Q: What does DFT (r2SCAN) give for EuMgSi (Pnma)?
A: The shear modulus G is 37 GPa and the Young's modulus (Y) is 89 GPa.

Task: estimate the hybrid DFT (HSE06) result for Sc2TcO5 (C2/m).
Answer: theoretical electronic band gap 3.26 eV

Q: What does hybrid DFT (HSE06) give for ordered K0.5Na0.5F (Fd-3m)?
A: The theoretical lowest direct bandgap is 8.33 eV.

Task: estimate the DFT (r2SCAN) result for Ni2Cu3Zn2 (R-3m).
Answer: net magnetization 0.00 μB per atom

Task: estimate the r²SCAN+D4 result for N2O3 (P212121).
Answer: net magnetization 0.00 μB per atom

Task: estimate the r²SCAN+rVV10 result for CdP4 (P21/c).
Answer: heat of formation -0.14 eV atom⁻¹

Q: What does r²SCAN+U give for BeCr2TiO6 (R3)?
A: The net magnetization is 0.00 μB per atom.

Q: What does hybrid DFT (HSE06) give for Y2TaReN6 (R3)?
A: The theoretical electronic band gap is 2.20 eV.

Task: estimate the hybrid DFT (HSE06) result for cubic double perovskite Cs2KInCl6.
Answer: theoretical electronic band gap 5.18 eV

Task: estimate the r²SCAN+U result for MnF3 (I4/m).
Answer: net magnetization 1.00 μB per atom

Q: What does HSEsol give for Li2CdSiSe4 (I-4)?
A: The theoretical electronic band gap is 3.45 eV.

Task: estimate the DFT (r2SCAN) result for ScTi2Cu2P4 (P-3m1) (no spin).
Answer: volumetric mass density 4.60 g cm⁻³, E_coh 4.82 eV atom⁻¹ and DOS at EF 0.37 per eV per atom

Task: estimate the DFT (r2SCAN) result for MoNiSi (P-62m).
Answer: net magnetization 0.00 μB per atom

Task: estimate the r²SCAN+rVV10 result for K2CuNbSe4 (Fddd).
Answer: heat of formation -1.09 eV atom⁻¹

Task: estimate the a test of r²SCAN+rVV10's magnetic order (no splitting calculated) result for KTcN2 (P41212).
Answer: average altermagnetic spin splitting (HSE06) 0.000 eV

Task: estimate the DFT (r2SCAN) result for MgFeInS4 (P21/m).
Answer: heat of formation -0.89 eV atom⁻¹

Task: estimate the DFT (r2SCAN) result for Cu2HgSe2 (P21/c).
Answer: volumetric mass density 7.45 g cm⁻³, E_compound − E_competing phases 23 meV per atom and E_coh 2.84 eV atom⁻¹

Task: estimate the DFT (PBE) result for NiMnSb2O6 (R3).
Answer: net magnetization 0.10 μB per atom

In the lab, TlAgS (phase not stated) shows a formation enthalpy of -72.9 kJ/mol (298 K, EMF).
Q: What does r²SCAN+rVV10 give for TlAgS (Cmcm)?
A: The heat of formation is -0.23 eV atom⁻¹.

Q: What does DFT (r2SCAN) give for AgCuF3 (Pnma)?
A: The heat of formation is -1.58 eV atom⁻¹.

Q: What does DFT (r2SCAN) give for Sc2TiBe3 (P63/mmc)?
A: The net magnetization is 0.00 μB per atom.

Q: What does DFT (r2SCAN) give for Os6GaB3 (P-6m2) (spin-restricted)?
A: The volume is 11.8 A^3/atom.

Q: What does r²SCAN+U give for Li3MnFe2F12 (P21212)?
A: The degree of spin polarisation of a current flowing in the best direction is 0.0 %, the maximum altermagnetic splitting ΔE_max is 0.00 eV, the average altermagnetic (AM) splitting of opposite-spin bands is 0.000 eV and the E(lowest non-altermagnetic order) − E(lowest altermagnetic order) is -1.6 meV per magnetic atom.

Task: estimate the derived from the RPA on formation and cohesion (on PBEsol's orbitals) result for Li2NiGe (R-3m).
Answer: ΔEf per Li atom (RPA) -0.74 eV